Calculated properties

When an interfacial Ge dangling bond (Si₂Ge back-bonds) at SiO2 on unstrained Si0.75Ge0.25(001) (1.4 Å from interface 1 on the Si0.75Ge0.25 side) is calculated with HSE06 (remark: one site in one model; this method failed its lab check on Si and SiC), the transition level above valence band of Si0.75Ge0.25 (+1/0) is 0.16 eV, the transition level below conduction band of Si0.75Ge0.25 (+1/0) is 0.84 eV, the transition level above valence band of amorphous SiO2 (+1/0) is 4.32 eV, the transition level below conduction band of amorphous SiO2 (+1/0) is 3.15 eV, the transition level above valence band of Si0.75Ge0.25 (0/-1) is 0.79 eV and the transition level below conduction band of Si0.75Ge0.25 (0/-1) is 0.22 eV.
When a Si dangling bond (backed by two Ge and one Si) with Al in place of the Si near the interface of HfO2/SiO2 on Si0.75Ge0.25(001) strained to Si (0.6 Å into the Si0.75Ge0.25 from interface 4, lower (001) face of Si0.75Ge0.25 against SiO2) is calculated with TASK (remark: one site in one model; the defect moves or rebonds away from this site; the same calculation in HSE06 missed its lab check), the transition level above valence band of Si0.75Ge0.25 (0/-2) is 0.11 eV.